First-principles data

Formula & Space group & Case & Functional & Remark & Result \\
\hline
FeNi & No. 12 & (100)-oriented surface, FeNi termination above FeNi & r2SCAN & - & magnetization integrated within the sphere around each topmost Ni atom 0.84 μB; magnetization integrated within the sphere around each topmost Fe atom 3.13 μB \\
L21 Ru₂MnGa & - & (111)-oriented surface, half a plane of Ga termination above Ru & r2SCAN & - & magnetization integrated within the sphere around each topmost Mn atom 3.37 μB \\
Ba₃IrO₇ & No. 127 & (101)-oriented surface, BaO termination above O & r2SCAN & - & magnetization integrated within the sphere around each topmost Ir atom 0.49 μB \\
La₅Si₃ & No. 140 & (001)-oriented surface, half a plane of Si termination above 2 La & r2SCAN & - & magnetization integrated within the sphere around each topmost La atom 0.00 μB \\
FeSnF4 & P-1 & (100) surface, ending in half a plane of Fe over F & r2SCAN+U & - & magnetization integrated within the sphere around each topmost Fe atom 3.33 μB \\
NdMnGeH & No. 129 & (100)-oriented surface, NdMnGeH termination above NdMnGeH & r2SCAN & 4f moments left out & magnetization integrated within the sphere around each topmost Mn atom 3.93 μB \\
Co₂Pt₃ & No. 139 & (001)-oriented surface, Pt termination above Co & r2SCAN & - & magnetization integrated within the sphere around each topmost Pt atom 0.34 μB; magnetization integrated within the sphere around each topmost Co atom 2.26 μB \\
CsCuBr3 & C2221 & (001) surface, ending in half a plane of CsBr over Br & r2SCAN+rVV10 & - & magnetization integrated within the sphere around each topmost Cu atom 0.35 μB \\
ThCr2Si2-type LaCo₂P₂ & - & (103)-oriented surface, Co termination above P & r2SCAN & - & magnetization integrated within the sphere around each topmost Co atom 1.16 μB \\
MnCoAl₂ & No. 123 & (110)-oriented surface, half a plane of MnCo termination above 2 Al & r2SCAN & - & magnetization integrated within the sphere around each topmost Mn atom 4.04 μB; magnetization integrated within the sphere around each topmost Co atom 1.53 μB \\
GdBiO₄ & No. 15 & (110)-oriented surface, O termination above Bi & r2SCAN & - & magnetization integrated within the sphere around each topmost Gd atom 6.85 μB \\
antiperovskite Fe₃PtN & - & (111)-oriented surface, half a plane of N termination above Fe₃Pt & r2SCAN & - & magnetization integrated within the sphere around each topmost Pt atom 0.46 μB \\
La₂Fe₂I & No. 194 & (10-14)-oriented surface, Fe₂I termination above 2 La & r2SCAN+rVV10 & - & magnetization integrated within the sphere around each topmost Fe atom 2.56 μB \\
TaMnP & No. 62 & (001)-oriented surface, Mn termination above P & r2SCAN & - & magnetization integrated within the sphere around each topmost Mn atom 3.88 μB \\
YVOSe₂ & No. 12 & (001)-oriented surface, half a plane of V termination above Se & r2SCAN & - & magnetization integrated within the sphere around each topmost V atom 1.77 μB \\
Pr₂Tl & No. 59 & (010)-oriented surface, Pr termination above Pr₂Tl₂ & r2SCAN & 4f moments left out & magnetization integrated within the sphere around each topmost Pr atom 0.44 μB \\
Na3CoO3 & P-1 & (100) surface, ending in Na over Na and 2 O & r2SCAN+U & - & magnetization integrated within the sphere around each topmost Co atom 2.75 μB \\
CaWF₅ & No. 15 & (11-2)-oriented surface, 2 F termination above F & r2SCAN+U & - & magnetization integrated within the sphere around each topmost W atom 1.39 μB \\
Ho₆Co₂Al & No. 71 & (101)-oriented surface, half a plane of Al termination above Co & r2SCAN & 4f moments left out & magnetization integrated within the sphere around each topmost Co atom 1.03 μB \\
NiMn₂O₆ & No. 162 & (0001)-oriented surface, half a plane of Ni termination above 3 O & r2SCAN & - & magnetization integrated within the sphere around each topmost Ni atom 1.51 μB; magnetization integrated within the sphere around each topmost Mn atom 2.16 μB \\
K₂MoOCl₅ & No. 62 & (001)-oriented surface, Cl termination above OCl and Cl & r2SCAN+rVV10 & - & magnetization integrated within the sphere around each topmost Mo atom 0.38 μB \\
PdZrF6 & R-3 & (0001) surface, ending in half a plane of Pd over 3 F & r2SCAN & - & magnetization integrated within the sphere around each topmost Pd atom 0.00 μB \\
Cu2O3 & R-3c & (0001) surface, ending in Cu over 3 O & r2SCAN & - & magnetization integrated within the sphere around each topmost Cu atom 0.60 μB \\
wolframite-type NiMoO₄ & No. 13 & (001)-oriented surface, O termination above O & r2SCAN+U & - & magnetization integrated within the sphere around each topmost Ni atom 1.62 μB \\